Calculated properties

Calculations on Ru [Fm3̄m] (in uniaxial strain normal to (111), lateral lattice held) with r2SCAN (remark: run without spin, though a magnetic state lies lower at the highest stress) yield a tensile stress (true) at 1.2% extension of 7.69 GPa and a tensile stress (true) at 3% extension of 17.9 GPa.
With PBEsol, we obtain for an ordered alloy with Rh substituting for 1 of 16 W atoms in W [Im3̄m] (neutral W15Rh cell of symmetry Pm-3m, in tension along [100], other stresses relaxed) a tensile stress (true) at 13.8% extension of 23.0 GPa and a tensile stress (true) at 15% extension of 22.0 GPa.